{"formula": "ordered WS1.5Se0.5", "sg": "Pc, No. 7", "case": "neutral S-on-W antisite (next to 4 S and 2 Se), 48-atom cell, from the pure elements", "xc": "MACE-MPA-0+D3(BJ) (machine-learned potential)", "defect formation enthalpy ΔHf [eV]": 4.33}
{"formula": "NbW3S3Se5", "sg": "Pm, No. 6", "case": "neutral Se-site vacancy (site 4 of 5), 24-atom cell, from the pure elements", "xc": "vdW-DF2", "remark": "doubtful: it includes the strain energy of another functional's geometry", "defect formation enthalpy ΔHf [eV]": 1.44}
{"formula": "Ag2Al", "sg": "P21/m", "xc": "DFT-r2SCAN", "shortest nearest-neighbor distance [Å]": 2.724}
{"formula": "TbIrSi3", "sg": "I4mm", "xc": "SevenNet-0 (machine-learned potential)", "volume per atom [Å3/atom]": 17.3}
{"formula": "CrCo4", "sg": "I4/m, No. 87", "case": "(110) facet, 7.7 Å film", "xc": "DFT-r2SCAN", "remark": "doubtful", "specific surface energy [J m⁻²]": 3.02}
{"formula": "Sc3Pd2Cu", "sg": "P-3m1", "case": "Zr substituting for Sc (next to 1 Cu and 7 Pd), 1 in 18", "xc": "DFT-HSE06", "density of states within about 0.4 eV of the Fermi energy [states/eV per atom]": 0.540}
{"formula": "Ta3Ir5", "sg": "Cmmm", "case": "neutral Ir vacancy (site 2 of 3), 32-atom cell", "xc": "DFT-PBEsol", "density of states within about 0.4 eV of the Fermi energy [states/eV per atom]": 0.677}
{"formula": "In2Ga13Al9N15P9", "sg": "P31m, No. 157", "case": "far pair", "xc": "r2SCAN+SOC", "remark": "doubtful: it includes the strain energy of another functional's geometry", "defect pairing energy (negative when pairing is favourable) [eV]": -1.271}
{"formula": "Pd4Te", "sg": "Fdd2", "case": "(010) surface, 6.6 Å film", "xc": "DFT-r2SCAN", "density of states within about 0.2 eV of the Fermi energy [states/eV per atom]": 0.722}
{"formula": "SiCO4", "sg": "P1, No. 1", "xc": "mTASK", "CBM effective mass [m0]": 0.67}
{"formula": "WCo4NiSi9", "sg": "R3m, No. 160", "case": "neutral Ni self-interstitial, 45-atom cell", "xc": "DFT-r2SCAN", "maximum host-atom displacement Δr_max [Å]": 0.221}
{"formula": "ordered PtGe0.5Sn0.5", "sg": "Pmmn, No. 59", "case": "(100) facet, 4.0 Å film", "xc": "MS-B86bl", "density of states within about 0.2 eV of the Fermi energy [states/eV per atom]": 0.574}
{"formula": "Ta4InC2P", "sg": "P-6m2", "case": "neutral Ta vacancy (site 2 of 2), 32-atom cell, from the pure elements", "xc": "DFT-PBEsol", "defect formation enthalpy ΔHf [eV]": 2.68}
{"formula": "GdCoSi3", "sg": "I4mm, No. 107", "case": "(100) facet, 6.0 Å film", "xc": "DFT-HSE06", "remark": "doubtful: it includes the strain energy of another functional's geometry", "specific surface energy [J m⁻²]": 1.37}
{"formula": "ordered ScOCl0.5Br0.5", "sg": "Pmm2, No. 25", "case": "nanosheet, 1 layer", "xc": "HSE06+D3", "remark": "doubtful", "EA [eV]": 3.32}
{"formula": "Sc2HfRu3", "sg": "P-3m1", "case": "Cu substituting for Ru (next to 1 Hf and 7 Sc), 1 in 18", "xc": "r2SCAN+rVV10", "density of states within about 0.4 eV of the Fermi energy [states/eV per atom]": 0.508}
{"formula": "Ba3TaTi2O9", "sg": "P-3m1, No. 164", "xc": "TASK", "density of states within about 0.4 eV of the Fermi energy [states/eV per atom]": 0.232}
{"formula": "ZnVO3", "sg": "Cmcm, No. 63", "xc": "DFT-PBEsol", "mass density [g/cm^3]": 3.928, "average distance from each atom to its closest neighbor [Å]": 1.816, "a-axis length [Å]": 5.252, "b-axis length [Å]": 10.19, "lattice parameter c [Å]": 5.194, "mean Zn–neighbor distance (5 nearest neighbors) [Å]": 2.034}
{"formula": "Ni2AgAl3", "sg": "P3m1, No. 156", "case": "(11-20) facet, 4.2 Å film", "xc": "DFT (LDA)", "remark": "doubtful: it includes the strain energy of another functional's geometry", "specific surface energy [J m⁻²]": 1.73}
{"formula": "Sc3Pt2Sn3", "sg": "P-62m, No. 189", "xc": "PET-OMat-S (machine-learned potential)", "lowest zone-center optical phonon frequency (negative if imaginary) [cm-1]": 76.21}
{"formula": "Sc3SiSe2", "sg": "C2/c, No. 15", "case": "(010) facet, 11.4 Å film", "xc": "r2SCAN+SOC", "density of states within about 0.2 eV of the Fermi energy [states/eV per atom]": 0.540}
{"formula": "Hf5Ga2C3", "sg": "C2/m, No. 12", "case": "neutral C-site vacancy (site 1 of 2), 30-atom cell", "xc": "DFT-r2SCAN", "average outward displacement of the defect's nearest neighbors [Å]": 0.071, "maximum host-atom displacement Δr_max [Å]": 0.074}
{"formula": "K2Li2PbO4", "sg": "C2/m, No. 12", "case": "neutral Li-site vacancy, 27-atom cell, from the pure elements", "xc": "DFT-r2SCAN", "defect formation enthalpy ΔHf [eV]": 4.34}
{"formula": "Rb2In2As2O", "sg": "C2/m, No. 12", "xc": "r2SCAN+D3(BJ)", "remark": "doubtful", "hole eff. mass (directional harmonic avg.) [m0]": 0.480}